Simulation summary

| Crystal | Symmetry | Case | Method | Remark | Result |
|---|---|---|---|---|---|
| hydroxylated monoclinic HfO2(-111), with 2.3 terminal OH and 2.3 bridging OH per nm² | - | reaction Mo(CO)6 → Mo(CO)5* + CO (neutral ligand's displacement), 1.31 nm² cell | transition-state theory on RPBE//r2SCAN+rVV10 | not checked against measurements; the barrier may be largely the molecule's release from another site | log10 of the rate of crossing the barrier in s⁻¹ (from the gas at 1 Torr, per free site, 100 °C) -26.2; log10 of the rate of crossing the barrier in s⁻¹ (from the gas at 1 Torr, per free site, 200 °C) -20.6; log10 of the rate of crossing the barrier in s⁻¹ (from the gas at 1 Torr, per free site, 300 °C) -16.9; log10 of the rate of crossing the barrier in s⁻¹ (from the gas at 1 Torr, per free site, 400 °C) -14.3 |
| amorphous InGaZnO4 of low density (4.75 g/cm³) | - | O atom (bonded to 1 In, 1 Ga and 1 Zn; 3.17 Å from the defect) at an O vacancy holding two H (charge 0; as two H on metals; the missing O was bonded to 2 In, 1 Ga and 1 Zn; nearest metals In at 2.0 Å, Ga at 2.3 Å, In at 2.5 Å, Zn at 2.5 Å and Zn at 3.4 Å) | LAK on r2SCAN geometries | such values missed their lab check; a learned potential made the glass | quadrupole coupling C_Q of ¹⁷O 5.88 MHz |
| conversion of surface-bound cyclo[C(CCHO)CCHCHCH] to cyclo[C(CCO)CCHCHCH] by O adatoms, with OH* as co-product, on Rh(211) | - | - | rev-vdW-DF2 | this method missed its lab check | activation barrier from the separately adsorbed reactants 1.32 eV |
| ordered Ge0.25Si0.75 | P-4m2 | silicon-site tungsten (W_Si), ordered alloy, Wyckoff 1c, NN: 4 Si, d_avg = 2.36 Å, growth limit of lowest defect formation energy, Δμ(W) = -0.93 eV, Δμ(Si) = 0 eV vs. elements | r2SCAN with HSE06 band edges | the defect may not keep this charge in a larger cell; not checked against measurements | formation energy with Fermi level at valence band top (charge -2) 6.48 eV |
| NH2 adsorbed on Ni-terminated δ-Ni2Si(100) (axes b < a < c) | - | - | optB88-vdW//rev-vdW-DF2 | the same calculation in rev-vdW-DF2 missed its lab check | formation energy (against NH3(g) and H2(g)) -0.80 eV |
| rutile SnO2 | - | tin-site gallium (Ga_Sn), charge 0, spin 1/2, about C2v symmetry, nucleus: Ga with 6 O at 1.90 to 2.20 Å, part of the defect, 2.2 Å from the atom with the most spin | PBEsol on HSE06 geometries | - | quadrupole coupling eQVzz/h of ⁶⁹Ga -7.91 MHz; net spin on the atom (in its Voronoi cell) -0.006 electrons |
| ZB InP | - | indium-site barium (Ba_In) | r2SCAN+rVV10 | - | distance from the Ba atom to its nearest neighbour, P (charge +1) 2.98 Å; displacement of the Ba atom from the lattice site (charge +1) 1.27 Å; distance from the Ba atom to its nearest neighbour, P (charge 0) 2.90 Å; displacement of the Ba atom from the lattice site (charge 0) 1.06 Å; distance from the Ba atom to its nearest neighbour, P (charge -1) 2.91 Å; displacement of the Ba atom from the lattice site (charge -1) 0.96 Å |
| GaAs | F-43m | periodically ordered alloy containing 1 Al_Ga per 4 Ga lattice sites, cell formula Ga3AlAs4, SG P-43m, charge 0, tensile axis [111], other σij = 0 | HSE06 on r2SCAN geometries | on a coarse k-mesh that may miss the band edges | band gap (from the highest filled to the lowest empty level, so zero if the guest adds carriers, at r2SCAN's highest stress) 0.33 eV |
| β-Si3N4 | P63/m | O on N's site, charge -2, spin 1/2, on the N site with 3 Si at a mean 1.74 Å, about C1 symmetry, nucleus: O with 2 Si at 1.65 to 1.68 Å, part of the defect, 1.65 Å from the atom with the most spin | r2SCAN on HSE06 geometries | this charge is never the stable one; in a test radical the isotropic part was over 25% off the all-electron value | isotropic ¹⁷O hyperfine coupling a -9.69 MHz; axial ¹⁷O hyperfine coupling b (A∥ = a + 2b) -7.77 MHz |
| vacant O site in amorphous In–Zn oxide (In:Zn = 2:1) | - | sample average, EF set to the CBM, μ = ½E(O2) | r2SCAN meta-GGA | a learned potential made the glass; not checked against measurements | lowest formation energy plus long-range migration barrier (charge +2) 2.27 eV |
| 4H-SiC | - | interstitial boron (B_i), total magnetic moment 1 μB for q = 0 and 0 μB for q = -1 | HISS + one-dimensional multiphonon theory with HSE06 coupling | one charge is never the lowest (negative U); such values missed their lab check badly, and real capture can be far faster | direct multiphonon capture cross-section at 300 K (electron capture at charge 0) 1e-14 cm² |
| BuNH2 adsorbed on bare W(110) | - | associative (non-dissociative) adsorption at 0.88 nm⁻² | r2SCAN+rVV10 | - | net Bader charge on the adsorbate 0.01 e; work function change on adsorption -1.14 eV |
| gaseous SnCl3(OSiH3)⁻ | - | doublet, anion of: trichloro(siloxo)tin | ωB97X-D3(BJ) | - | largest Cl-Sn-O angle 99 degrees |
| AbbA-BccB-CaaC-stacked 3-layer GaSe | - | stacking written from the bottom layer up, anion sites capitalized | DFT-LDA | not checked against measurements | valence band maximum relative to the vacuum above -5.449 eV; conduction band minimum relative to the vacuum above -4.128 eV |
| diamond cubic Si | - | lithium–vacancy complex (Li_i–Vac_Si), total magnetic moment 2 μB for q = +1 and 3 μB for q = 0 | HISS | the spin is unsure; this method missed its lab check | transition level above valence band (+1/0) 0.31 eV; transition level below conduction band (+1/0) 1.10 eV |
| gaseous RhCp(PH3) | - | name: (cyclopentadienyl)(phosphine)rhodium | r2SCAN-D4//ωB97X-D3(BJ) | the singlet is spin-contaminated, so the true gap may differ much; a ground state's spin is unsure | electronic energy of the singlet relative to the triplet 0.14 eV |
| amorphous SiO2 with 4.1 OH/nm² | - | reaction O-H* + Hf(NEtMe)4 → O-Hf(NEtMe)3* + HNEtMe (Hf(NEtMe)4 = tetrakis(ethylmethylamido)hafnium) at a full inhibitor layer of (dimethylamino)trimethylsilane (bound by SiMe3(NMe2) + H* → SiC3H9* + C2H7N; 2.8 per nm²), less one molecule per cell,, surface cell area 1.45 nm² | ωB97M-V//r2SCAN+rVV10 | not checked against measurements; from a constrained structure, not a true saddle; one patch of a glass that a learned potential made; the slab has a lower form | transition-state energy (relative to the separated reactants) -0.66 eV; activation barrier (from the adsorbed state) 0.27 eV |
| a-GaZnO (Ga:Zn = 2:1) | - | Ga atom (neighbours O at 1.82, 1.85, 1.86 and 1.89 Å; nearest metal Ga at 3.03 Å; 4.31 Å from the defect) at an O vacancy (charge +1; the missing O was bonded to 2 Ga and 1 Zn; nearest metals Zn at 1.6 Å, Ga at 1.7 Å, Ga at 3.1 Å, Ga at 3.3 Å and Ga at 3.3 Å) | r2SCAN meta-GGA | a learned potential made the glass; this form is never the stable one in HSE06 | net s spin on the atom (in its PAW sphere) 0.007 electrons; net p spin on the atom (in its PAW sphere) 0.005 electrons; net d spin on the atom (in its PAW sphere) 0.001 electrons |
| the reaction Sc(Me-amd)3* → Sc(CH3NC(CH3)NCH2)(Me-amd)2* + H* on Al/Sc-terminated Al3Sc(111) | - | Me-amd: N,N'-dimethylacetamidinate | optB88-vdW//rev-vdW-DF2 | the same calculation in rev-vdW-DF2 missed its lab check | activation barrier from the adsorbed reactant 0.97 eV; energy of the transition state relative to the gas-phase reactant -1.83 eV |
| pseudomorphic Ta overlayer on Ir(110) | - | - | r2SCAN+rVV10 | - | biaxial misfit strain (positive if stretched) (against fcc (110) at the same volume per atom) -7.6 % |
| polar o-HfO2 with 6.25% of the cations replaced by Ti | - | coherent with the (111) plane of the polar phase at +2% biaxial strain, in its own most stable orientation, one SQS supercell (Hf30Ti2O64) | DFT-LDA | not checked against measurements | energy relative to the polar Pca21 film 0.0 meV per formula unit |
| isolated neutral B–Br diatomic system | - | lowest electronic state found, relative to the separated-atom limit | scalar-relativistic CCSD(T) | not checked against measurements | interaction energy (1.5 Å apart) -1.941 eV; interaction energy (1.6 Å apart) -3.314 eV |
| AlN(10-10), with one OH on each top Al and one H on each top N | - | 0.93 nm² supercell | HSE06//r2SCAN+rVV10 | - | highest occupied level of the slab's upper half (relative to vacuum) -7.52 eV; lowest unoccupied level of the slab's upper half (relative to vacuum) -1.68 eV |
| Al in place of one Co atom 4.3 Å below the Co/Si-terminated CoSi(100) surface | - | - | BEEF-vdW on rescaled rev-vdW-DF2 geometries | the same calculation in rev-vdW-DF2 missed its lab check on pure metals; the clean slab may be magnetic | substitution energy (Al taken from solid Al, Co returned to ferromagnetic solid Co) 1.60 eV |